Simulation summary

| Crystal | Symmetry | System | Functional | Remark | Result |
|---|---|---|---|---|---|
| beta-Si3N4 | - | complex formed by titanium replacing silicon and magnesium replacing silicon (TiSi–MgSi), charge -2, C1 symmetry, local vibrational mode: the 3rd highest of 4, mostly of atoms other than the defect's Mg | HSE06 at r2SCAN's lattice | may lie within the host's longitudinal optical band | vibrational frequency in the harmonic approximation 1153 cm⁻¹ |
| amorphous indium gallium zinc oxide with an atomic ratio of In:Ga:Zn = 2:1:2 | - | O atom (bonded to 2 In and 2 Zn; 2.89 Å from the defect) at an O vacancy holding two H (charge 0; as two H on metals; the missing O was bonded to 3 In and 1 Ga; nearest metals Ga at 1.9 Å, In at 2.3 Å, In at 2.6 Å, In at 2.6 Å and Ga at 3.3 Å) | DFT (r2SCAN) | such values missed their lab check; a learned potential made the glass | ¹⁷O quadrupolar coupling constant C_Q 1.36 MHz; EFG asymmetry parameter η 0.81 |
| HfO2 on Si(001) with an interfacial SiO2 layer | - | O atom (bonded to 2 Si at 1.62 to 1.69 Å with an angle of 140°; 3.4 Å from the defect's centre; 1.0 Å into the amorphous SiO2 from the Si/SiO2 interface at the channel's upper face) at a Si dangling bond (backed by three Si) (charge -1; 0.2 Å into the Si from the Si/SiO2 interface at the channel's upper face) in a stack | PBEsol ΔSCF on HSE06 geometries | atoms' shifts narrowly missed their lab check; one small model of the interface | O 1s core-level shift relative to the mean binding energy inside the defect-free amorphous SiO2 on the channel's upper face -1.09 eV; initial-state part of the O 1s shift (relative to the mean line inside the amorphous SiO2 on the channel's upper face without the defect) -0.37 eV; final-state (screening) part of the O 1s shift (relative to the mean line inside the amorphous SiO2 on the channel's upper face without the defect) -0.72 eV |
| gaseous Co(tfac)3 | - | tfac: trifluoroacetylacetonato | PBE0-D3(BJ) | - | dipole moment 3.73 D; HOMO energy, E_HOMO -7.25 eV; computed ε_LUMO − ε_HOMO 5.09 eV; zero-point vibrational correction 720.7 kJ/mol; standard entropy S° at 298 K 813 J/(mol K); harmonic IR peak position of the most intense band 1681 cm⁻¹ |
| RuH(PF3)2 + PF3⁺ product channel in the gas-phase dissociation of RuH(PF3)3⁺ | - | - | ωB97M-V//ωB97X-D3(BJ) | not checked against measurements | reaction energy for dissociation at 0 K 5.80 eV |
| reaction Ir(EtCp)(chd)(g) + 29/2 O2(g) → Ir(s) + 13 CO2(g) + 11/2 H2(g) + 3 H2O(g) | - | chd: 1,3-cyclohexadiene | r2SCAN+rVV10//rev-vdW-DF2 | this method missed its lab check, putting depositions too far uphill | electronic reaction energy ΔEr -57.71 eV; ΔrG at 200 °C, pi = 1 bar for every gas -61.68 eV; ΔrG at 300 °C, pi = 1 bar for every gas -62.38 eV; ΔrG at 400 °C, pi = 1 bar for every gas -63.10 eV |
| bare RuAl(110) | - | reacted SF6 (split into F3S (on Ru), 2 × F (on Al and Ru) and F (on Al)), coverage 1.00 per nm² | r2SCAN on r2SCAN+rVV10 geometries | other products may be lower | WF after adsorption 5.27 eV |
| single Co atom on a freestanding hexagonal-phase SiO2 bilayer, pristine | - | at the transition state for crossing the sheet | r2SCAN+rVV10 | - | E_def(sheet) 0.05 eV |
| In-Ga-O in the amorphous phase (In:Ga at. ratio 1:5) | - | O atom (bonded to 3 Ga; 2.67 Å from the defect) at interstitial H (charge -1; as H on metal; nearest metals Ga at 1.6 Å, Ga at 2.0 Å, Ga at 2.4 Å, In at 3.1 Å and Ga at 3.2 Å) | DFT (r2SCAN) | such values missed their lab check; a learned potential made the glass; usually not the lowest form at this charge | ¹⁷O quadrupolar coupling constant C_Q 5.83 MHz; EFG asymmetry parameter η 0.35 |
| silicon (100) surface (2×1) whose dimers each carry one hydrogen atom and one OH group, with all the groups on the same side of the row | - | B atom (bonded to 3 Cl, and to O of the surface) of intact adsorbed BCl3, 0.85 nm⁻² coverage | r2SCAN ΔSCF on r2SCAN+rVV10 geometries | its lab check passed, but had no case like this; at best metastable, as a reacted form is lower | binding energy Eb of the boron 1s level with respect to the vacuum level of the surface without adsorbates (calibrated to one measured line) 197.63 eV |
| gas-phase electron-impact dissociative ionization SnO2 + e⁻ → O⁺ + SnO + 2e⁻ | - | - | r2SCAN-D4//ωB97X-D3(BJ) | not checked against measurements | thermodynamic threshold energy at 0 K 16.29 eV |
| EI fragmentation Ni(CO)(N2) + e⁻ → [CO]⁺ + Ni(N2) + 2e⁻ (gas phase) | - | - | B2GP-PLYP-D3(BJ)//ωB97X-D3(BJ) | not checked against measurements | thermodynamic threshold energy at 0 K 16.65 eV |
| In-Zn-O in the amorphous phase (In:Zn at. ratio 1:5) | - | Zn atom (neighbours O at 1.96, 2.02 and 2.03 Å; H at 1.66 Å; nearest metal Zn at 2.83 Å; 1.66 Å from the defect) at an O vacancy holding one H (charge +1; as H on metal; the missing O was bonded to 4 Zn; nearest metals Zn at 2.0 Å, Zn at 2.1 Å, Zn at 2.2 Å, Zn at 2.6 Å and Zn at 3.6 Å) | LAK on r2SCAN geometries | such values missed their lab check; a learned potential made the glass; includes a lasting rearrangement of the glass | zinc-67 quadrupolar coupling C_Q -19.1 MHz; EFG asymmetry parameter η 0.89 |
| In-Zn-O in the amorphous phase (In:Zn at. ratio 1:1) | - | O atom (bonded to 2 In and 2 Zn; 3.33 Å from the defect) at an O vacancy (charge 0; the missing O was bonded to 2 In and 1 Zn; nearest metals In at 1.7 Å, Zn at 1.7 Å, In at 1.8 Å, Zn at 3.4 Å and Zn at 3.5 Å) | HSE06 on r2SCAN geometries | such values missed their lab check; a learned potential made the glass; the sign means little, as η is near 1 | ¹⁷O quadrupolar coupling constant C_Q -2.75 MHz |
| bare Ru(0001) | - | ordered monolayer of the phosphonic acid C4H11O3P (R-PO(OH)2 → RPO3* + H2, R = butyl), 3.17 molecules per nm², 1 per cell | optB88-vdW on rev-vdW-DF2 geometries | this kind of calculation missed its lab check; such changes were mostly too negative; noisy by about 0.05 eV | coating-induced work function change -0.84 eV |
| a-InGaZnO4 (cooling rate 270 K/ps) | - | O atom (neighbours Ga at 1.91 Å (which has 4 O), Zn at 1.94 Å (3 O), Zn at 2.02 Å (3 O), Zn at 2.21 Å (6 O); 3.03 Å from the defect) at an O vacancy (charge 0; the missing O was bonded to 1 In, 1 Ga and 2 Zn; nearest metals Ga at 1.5 Å, In at 1.9 Å, Zn at 2.2 Å, Zn at 2.5 Å and In at 3.5 Å) | DFT (r2SCAN) | not checked against measurements; a learned potential made the glass; with the core hole its sign may differ | initial-state chemical shift of the O 1s binding energy from its mean in the defect-free film 0.53 eV; initial-state ΔBE(O 1s) vs. the same atom without the defect 0.29 eV |
| BeO | P6_3mc, no. 186 | (0001) intrinsic stacking fault with ...ABABCACA... stacking, biaxially stretched by 2% in the plane | HSE06 on r2SCAN geometries | not checked against measurements | planar fault energy 115 mJ/m² |
| gaseous La(CF3)2⁻ | - | rearranged, anion of: bis(trifluoromethyl)lanthanum | ωB97M-V//ωB97X-D3(BJ) | - | multiplicity of the most stable spin state 3 |
| CHNH2 adsorbate on a Ni/Si-terminated NiSi(010) slab (bulk axes b < a < c) | - | - | rev-vdW-DF2 | - | Bader net charge Q_ads -1.12 e; ΔWF on adsorption, 1.16 nm² per adsorbate -0.64 eV; upper end of the adsorbate's harmonic vibrational spectrum 3388 cm⁻¹ |
| an isolated pair of neutral Mg and Ta atoms | - | lowest electronic state found, classical scattering by the repulsive part of the potential, by centre-of-mass energy | scalar-relativistic Hartree-Fock | not checked against measurements | momentum transfer cross-section σmt at a collision energy of 100 eV 3.88 Å²; momentum transfer cross-section σmt at a collision energy of 300 eV 2.25 Å²; momentum transfer cross-section σmt at a collision energy of 1000 eV 1.14 Å²; momentum transfer cross-section σmt at a collision energy of 3000 eV 0.573 Å² |
| zinc blende AlN with Ca on 25% of the cation sites and Ta on 12.5% of the cation sites | - | stress-free, one quasi-random Al30Ca12Ta6N48 cell | r2SCAN+rVV10 | - | average effective coordination number of N 3.2; average bond length lav of N 1.929 angstrom |
| amorphous In-Ga-Zn oxide (In:Ga:Zn = 5:1:6) | - | O atom (bonded to 1 In and 3 Zn; 3.93 Å from the defect) at interstitial H (charge -1; as H on metal; nearest metals Zn at 1.7 Å, Zn at 1.8 Å, Zn at 2.7 Å, Zn at 3.1 Å and Zn at 3.2 Å) | LAK on r2SCAN geometries | such values missed their lab check; a learned potential made the glass; usually not the lowest form at this charge | ¹⁷O quadrupolar coupling constant C_Q -1.90 MHz |
| clean (0001)-oriented α-Al2O3 surface | - | C atom (bonded to H and 2 C; C-C 1.40 to 1.41 Å; one of 2 alike) of intact adsorbed ZrCp(NMe2)3, 0.73 nm⁻² coverage | r2SCAN ΔSCF on r2SCAN+rVV10 geometries | not checked against measurements; partly dissociated, with a bond stretched by over 18%; at best metastable, as a reacted form is lower | core-level C 1s binding-energy shift (relative to C bonded to H, 2 C and Zr in gaseous ZrCp(NMe2)3) -0.41 eV; initial-state part of the C 1s shift (relative to C bonded to H, 2 C and Zr in gaseous ZrCp(NMe2)3) 0.48 eV; final-state (screening) part of the C 1s shift (relative to C bonded to H, 2 C and Zr in gaseous ZrCp(NMe2)3) -0.89 eV |
| the aqueous cleavage of the B-F bond of [B(OH)3-F]⁻ by water (helped by HF) | - | 3 further explicit waters, etchant at 1 mol/L, dissociative path | LC-ωPBE-D3(BJ)/SMD//B3LYP-D4 | this method missed its lab check | Gibbs energy of activation at 25 °C taken as the largest increase from the reactants or any preceding minimum 41.4 kJ/mol; log10 of the Eyring rate constant per bond (s⁻¹) at 25 °C and 1 M etchant 5.5 |